Q: What does HSE06 on r2SCAN geometries give for F-43m GaAs containing 6.9×10²⁰ cm⁻³ of P_As defects (3.12% of As sites) (periodic array of neutral dopants, at the undoped r2SCAN lattice, no spin-orbit coupling) (remark: this method missed its lab check)?
A: The calculated doped-minus-undoped band gap difference using the host-like band edges is 0.010 eV.

Q: What does LAK on r2SCAN geometries give for P-doped ZnSe (F-43m, 6.25% of Se sites substituted, 1.4×10²¹ cm⁻³) (periodic array of neutral dopants, at the undoped r2SCAN lattice, no spin-orbit coupling) (remark: the same calculation in HSE06 missed its lab check)?
A: The calculated doped-minus-undoped band gap difference using the host-like band edges is -0.053 eV.

Task: estimate the r2SCAN meta-GGA result for InGaZnO4 (R3m) with Ge on 4% of the Ga sites (4.9×10²⁰ cm⁻³) (crystal with Ga and Zn in separate layers, periodic array of neutral dopants, at the undoped r2SCAN lattice, no spin-orbit coupling) (remark: the same calculation in HSE06 missed its lab check).
Answer: calculated doped-minus-undoped band gap difference using the host-like band edges -0.042 eV

Q: What does r2SCAN on r2SCAN+rVV10 geometries give for 2H-MoS2 (P63/mmc) with I on 6.25% of the S sites (2.3×10²¹ cm⁻³) (bulk layered crystal, periodic array of neutral dopants, at the undoped r2SCAN+rVV10 lattice, no spin-orbit coupling) (remark: the same calculation in HSE06 missed its lab check; its carriers are neither clearly free nor bound)?
A: The calculated doped-minus-undoped band gap difference using the host-like band edges is -0.220 eV.

Task: estimate the TASK on r2SCAN geometries result for α-Ga2O3 (R-3c) with Ta on 1.56% of the Ga sites (6.5×10²⁰ cm⁻³) (periodic array of neutral dopants, at the undoped r2SCAN lattice, site symmetry 1, no spin-orbit coupling) (remark: the same calculation in HSE06 missed its lab check; another form is close in energy, and other methods may prefer it; dopant states pin the Fermi level, so the carrier count is an estimate).
Answer: calculated doped-minus-undoped band gap difference using the host-like band edges 0.036 eV

Task: estimate the r2SCAN on r2SCAN+rVV10 geometries result for 2H-WS2 (space group P63/mmc) with V replacing 3.12% of the W atoms (5.7×10²⁰ cm⁻³) (bulk layered crystal, periodic array of neutral dopants, at the undoped r2SCAN+rVV10 lattice, no spin-orbit coupling) (remark: the same calculation in HSE06 missed its lab check).
Answer: calculated doped-minus-undoped band gap difference using the host-like band edges -0.042 eV

Q: What does r2SCAN meta-GGA give for substitutionally Nb-doped MgZnO2 (Pmc21, 6.25% of Zn sites, 1.3×10²¹ cm⁻³) (ordered alloy, periodic array of neutral dopants, at the undoped r2SCAN lattice, no spin-orbit coupling) (remark: the same calculation in HSE06 missed its lab check)?
A: The calculated doped-minus-undoped band gap difference using the host-like band edges is 0.028 eV.

Task: estimate the HSE06 on r2SCAN geometries result for Ge-doped BP (F-43m, 3.12% of B sites substituted, 1.3×10²¹ cm⁻³) (periodic array of neutral dopants, at the undoped r2SCAN lattice, no spin-orbit coupling) (remark: this method missed its lab check).
Answer: calculated doped-minus-undoped band gap difference using the host-like band edges -0.122 eV

Q: What does HSE06 on r2SCAN geometries give for cubic ZnS (F-43m) with Al on 6.25% of the Zn sites (1.6×10²¹ cm⁻³) (periodic array of neutral dopants, at the undoped r2SCAN lattice, no spin-orbit coupling) (remark: this method missed its lab check)?
A: The calculated doped-minus-undoped band gap difference using the host-like band edges is -0.118 eV.

Task: estimate the TASK on r2SCAN geometries result for F-43m GaAs containing 3.4×10²⁰ cm⁻³ of Sb_As defects (1.56% of As sites) (periodic array of neutral dopants, at the undoped r2SCAN lattice, no spin-orbit coupling) (remark: the same calculation in HSE06 missed its lab check).
Answer: calculated doped-minus-undoped band gap difference using the host-like band edges -0.013 eV

Q: What does r2SCAN meta-GGA give for substitutionally Si-doped MgZnO2 (Pmc21, 6.25% of Mg sites, 1.3×10²¹ cm⁻³) (ordered alloy, periodic array of neutral dopants, at the undoped r2SCAN lattice, no spin-orbit coupling) (remark: the same calculation in HSE06 missed its lab check)?
A: The calculated doped-minus-undoped band gap difference using the host-like band edges is -0.129 eV.

Q: What does TASK on r2SCAN geometries give for Cd-doped AlP (F-43m, 6.25% of Al sites substituted, 1.5×10²¹ cm⁻³) (periodic array of neutral dopants, at the undoped r2SCAN lattice, no spin-orbit coupling) (remark: the same calculation in HSE06 missed its lab check)?
A: The calculated doped-minus-undoped band gap difference using the host-like band edges is -0.119 eV.

Q: What does LAK on r2SCAN geometries give for cubic In2O3 (Ia-3) doped with 1.9×10²¹ cm⁻³ Ce (6.25% of the In sites) (periodic array of neutral dopants, site beside 6 O, at the undoped r2SCAN lattice, site symmetry 2, no spin-orbit coupling) (remark: the same calculation in HSE06 missed its lab check; another form is close in energy, and other methods may prefer it; dopant states pin the Fermi level, so the carrier count is an estimate)?
A: The calculated doped-minus-undoped band gap difference using the host-like band edges is 0.293 eV.

Task: estimate the r2SCAN meta-GGA result for GaSb (F-43m) with Se on 1.56% of the Sb sites (2.7×10²⁰ cm⁻³) (periodic array of neutral dopants, at the undoped r2SCAN+rVV10 lattice, no spin-orbit coupling) (remark: the same calculation in HSE06 missed its lab check).
Answer: calculated doped-minus-undoped band gap difference using the host-like band edges -0.203 eV

Task: estimate the r2SCAN meta-GGA result for Zn2SnO4 (P4122) with 3.12% of the Zn atoms replaced by Si (7.7×10²⁰ cm⁻³) (periodic array of neutral dopants, site beside 4 O, at the undoped r2SCAN lattice, site symmetry 2, no spin-orbit coupling) (remark: the same calculation in HSE06 missed its lab check; another form is close in energy, and other methods may prefer it).
Answer: calculated doped-minus-undoped band gap difference using the host-like band edges -0.100 eV

Q: What does r2SCAN meta-GGA give for F-43m GaAs containing 6.9×10²⁰ cm⁻³ of Y_Ga defects (3.12% of Ga sites) (periodic array of neutral dopants, at the undoped r2SCAN lattice, no spin-orbit coupling) (remark: the same calculation in HSE06 missed its lab check)?
A: The calculated doped-minus-undoped band gap difference using the host-like band edges is 0.084 eV.

Task: estimate the LAK on r2SCAN geometries result for cubic BN (F-43m) with Be on 6.25% of the B sites (5.3×10²¹ cm⁻³) (periodic array of neutral dopants, at the undoped r2SCAN lattice, no spin-orbit coupling) (remark: the same calculation in HSE06 missed its lab check).
Answer: calculated doped-minus-undoped band gap difference using the host-like band edges -0.004 eV

Task: estimate the TASK on r2SCAN+rVV10 geometries result for HfS2 (P-3m1) with 1.04% N substitution for S (3.1×10²⁰ cm⁻³) (bulk layered crystal, periodic array of neutral dopants, at the undoped r2SCAN+rVV10 lattice, no spin-orbit coupling) (remark: the same calculation in HSE06 missed its lab check).
Answer: calculated doped-minus-undoped band gap difference using the host-like band edges 0.012 eV

Task: estimate the LAK on r2SCAN geometries result for InSb (F-43m) with Sc on 3.12% of the In sites (4.5×10²⁰ cm⁻³) (periodic array of neutral dopants, at the undoped r2SCAN+rVV10 lattice, no spin-orbit coupling) (remark: the same calculation in HSE06 missed its lab check).
Answer: calculated doped-minus-undoped band gap difference using the host-like band edges 0.158 eV

Task: estimate the HSE06 on r2SCAN geometries result for C-doped BAs (F-43m, 6.25% of As sites substituted, 2.3×10²¹ cm⁻³) (periodic array of neutral dopants, at the undoped r2SCAN lattice, no spin-orbit coupling) (remark: this method missed its lab check).
Answer: calculated doped-minus-undoped band gap difference using the host-like band edges -0.070 eV

Q: What does HSE06 on r2SCAN geometries give for P-4m2 InAlP2 doped with 6.8×10^20 cm^-3 C on P sites (3.12% substitution) (ordered alloy, periodic array of neutral dopants, at the undoped r2SCAN lattice, no spin-orbit coupling) (remark: this method missed its lab check)?
A: The calculated doped-minus-undoped band gap difference using the host-like band edges is -0.040 eV.